First-principles data

When the (10-12) SrHgSn surface (P63mc, no. 186) (terminated by Hg over Sn and 2 Sr and, on the other side, terminated by Sn over Hg and 2 Sr) is calculated with DFT (r2SCAN), the surface energy γ̄ (mean of top and bottom surfaces) is 0.61 J/m2 and the half the trace of the mean surface stress tensor (tensile positive) is 0.5 N/m.
We ran r²SCAN+U on the (001) Cu2CoSiO5 surface (C2/m, no. 12) (terminated by Cu over 2 O and, on the other side, terminated by O over 2 Cu) and found that its surface energy γ̄ (mean of top and bottom surfaces) is 0.79 J/m2, its energy separation of unfilled surface states below the conduction-band bottom is 0.66 eV and its half the trace of the mean surface stress tensor (tensile positive) is 0.4 N/m.
When the (210) surface of MnSb2O4 (P42/mbc) (ending in SbO2 over SbO2, O, Sb (out of SbO), O, Mn2Sb2, O, O, O (out of SbO), O, 2 O (out of SbO2), Sb (out of SbO2) and 2 Mn and, on the other side, ending in 2 O (out of SbO2) over Sb (out of SbO2), Sb (out of SbO), O, O (out of SbO) and 2 Mn) is calculated with r²SCAN+U, the surface energy γ̄ (mean of top and bottom surfaces) is 0.39 J/m2, the energy of occupied surface states above the valence band maximum is 0.85 eV and the half the trace of the mean surface stress tensor (tensile positive) is 0.1 N/m.
We ran DFT (r2SCAN) on the (10-11) surface of Ag6SbF12 (R-3) (ending in AgF over Ag and, on the other side, ending in F over F) and found that its surface energy γ̄ (mean of top and bottom surfaces) is 0.27 J/m2 and its half the trace of the mean surface stress tensor (tensile positive) is 0.1 N/m.
We ran DFT (r2SCAN) on the (001) surface of SrCa19 (P4/mmm) (ending in 2 Ca over 2 Ca, 2 Ca, 2 Ca, 2 Ca, 2 Ca, 2 Ca, 2 Ca and SrCa and, on the other side, ending in 2 Ca over SrCa) and found that its surface energy γ̄ (mean of top and bottom surfaces) is 0.49 J/m2 and its half the trace of the mean surface stress tensor (tensile positive) is 0.3 N/m.
When the (001) La4IrPtAu2 surface (P2/m, no. 10) (terminated by half a plane of Au over 2 La) is calculated with DFT (r2SCAN), the surface energy γ̄ (mean of top and bottom surfaces) is 0.80 J/m2 and the half the trace of the mean surface stress tensor (tensile positive) is 0.2 N/m.
When the (110) surface of ScTiFe4 (F-43m) (ending in half a plane of Fe over ScTiFe2) is calculated with DFT (r2SCAN), the surface energy γ̄ (mean of top and bottom surfaces) is 2.44 J/m2 and the half the trace of the mean surface stress tensor (tensile positive) is 1.2 N/m.
When the (111) LaRhSi surface (P213, no. 198) (terminated by half a plane of La over Rh and, on the other side, terminated by half a plane of La over Si) is calculated with DFT (r2SCAN), the surface energy γ̄ (mean of top and bottom surfaces) is 1.50 J/m2 and the half the trace of the mean surface stress tensor (tensile positive) is 1.3 N/m.